DFT results

r²SCAN gives Ba3PtZrSe3S3 (Cc) a modulus of rigidity (G) of 22 GPa and a Young's modulus of 56 GPa.